Crystal	Symmetry	Case	Method	Remark	Work function [eV]
Ag₅Ga₄(110)	I4/mmm	d_slab = 7.0 Å	HSE06 hybrid DFT	doubtful	4.39
VPd2NiGe2	P21/m	(100) surface, 6.2 Å film	HSE06 hybrid DFT	-	4.65
LuPb₂(100)	I4/mmm	d_slab = 11.5 Å	vdW-DF2	-	3.40
HfSe3	-	neutral Hf vacancy in a sheet, 32-atom cell	TM	doubtful	5.42
GeMn₂(101̄0)	P6̄2m	d_slab = 5.6 Å	r2SCAN meta-GGA	doubtful	4.12
Au₂Ga₂SnSr(112̄0)	P3̄m1	d_slab = 9.0 Å	v2-sregTM	-	3.78
AgAlZr	-	(100) surface slab, ~11 Å thick	mBEEF	-	3.79
InSnTe	-	point defect Ga_Sn in a sheet, substituted fraction x = 1/8	HSE06 hybrid DFT	doubtful	5.24
CoFe₃MnNi(110)	P4mm	d_slab = 5.2 Å	HSEsol	doubtful	4.68
Au₂Sn₂Sr(010)	P2₁/m	d_slab = 4.6 Å	GGA-PBEsol	-	3.46
AgHfInPd(110)	F4̄3m	d_slab = 11.6 Å	r2SCAN+rVV10	-	4.44
Ag₂Cu₃Pt(110)	Pmmm	d_slab = 4.4 Å	GGA-PBEsol	-	5.04
AlCoCuTa(110)	P4mm	d_slab = 9.9 Å	r2SCAN meta-GGA	-	4.45
AgSc₆Te₂(101̄0)	P6̄2m	d_slab = 6.7 Å	r2SCAN+rVV10	-	3.41
AuInTe₃Zr	-	(010) surface slab, around 8 Å in thickness, indices relative to the ordered structure's axes, outermost In exchanged for Hg	GGA-PBEsol	-	5.19
Co₂NiRu₂Si₁₀	-	(110) surface slab, approximately 9 Å thick, indexed in the unit cell of the ordered structure	vdW-DF	-	4.77